First-principles data

GGA-PBEsol gives Cu3NbS2O2 in Cmm2 a volume of 18 Å³/atom.
MACE-MPA-0 (machine-learned potential) predicts that BaSrHfRuO6 in F-43m has a volume of 14 Å³/atom.
WC predicts that bcc Fe has a density of states within about 0.2 eV of the Fermi level of 0.968 states/eV per atom, a mean Fermi velocity of 4.034 10⁵ m/s, a spin polarisation near the Fermi level of 46.54 % and a largest spin moment on one atom of 2.193 μB. Experiment gives Fe (Im-3m) an ordered moment of 2.18 μB (for Fe, net of 3d and 4s parts, neutron diffraction).
GGA-PBE predicts that cubic SnHfO3 has a volume of 14 Å³/atom.
GFN1-xTB (tight binding) predicts that 3R-MoSSe in R3m (-1% biaxial strain in the (0001) plane) (remark: doubtful: it relaxed to a cell whose proportions differ from the given one's by over 8%) has a volume of 18 Å³/atom.
GGA-PBE gives hcp Cd in P63/mmc (+2.25% uniaxial strain along [11-20], other dimensions held) (remark: without LO-TO splitting) a highest zone-center phonon frequency of 125 cm-1.
GGA-PBE gives CsCl-type RuSi in Pm-3m a volume of 13 Å³/atom.
HSE06@PBE predicts that a sheet of As2Te3 (+1.2% in-plane biaxial strain) has a calculated band gap of 0.8 eV.
rVV10 gives TlPbI3 in Pm-3m (at 6 GPa) a mean electron effective mass of 0.62 m_e.
rSCAN predicts that trigonal VReS3Se in P3m1, no. 156 has a density of states within about 0.2 eV of the Fermi level of 0.487 states/eV per atom, a spin polarisation near the Fermi level of -5.47 % and a largest spin moment on one atom of 0.819 μB.
PET-OMat-S (machine-learned potential) predicts that monoclinic VPt2Se4Te2 in C2/m, no. 12 has a volume of 24 Å³/atom.
GGA-PBE gives orthorhombic HgZn3Se2Te2 in Pmm2, no. 25 a calculated smallest direct gap of 0.344 eV.
r²SCAN gives monoclinic LaScBr4Cl2 in Pm, no. 6 (uniaxial strain ∥ [001]: +1.5%, transverse dimensions constant) an energy relative to the unstrained cell of 0.225 meV/atom and a uniaxial stress, positive in tension of 0.143 GPa.
PET-OMat-S (machine-learned potential) gives orthorhombic TlAlPAs in Pmm2, no. 25 (lattice parameters set to InAlPAs values) (remark: without LO-TO splitting) a highest zone-center phonon frequency of 407 cm-1.
PET-OMat-S (machine-learned potential) predicts that monoclinic WPt6Al6 in Cm, no. 8 (biaxial ε∥ = -2%, (001) plane) has a volume of 16 Å³/atom.
r²SCAN predicts that CuAl4 in Ccce (on the lattice of PtAl4) (remark: doubtful: the k-mesh, or the interpolation on it, may be too coarse) has a density of states within about 0.2 eV of the Fermi level of 0.286 states/eV per atom.